Within r2SCAN, the Cr₃Ga/BAs(001) metal-semiconductor junction is found to have an interfacial energy of 1.64 J m-2.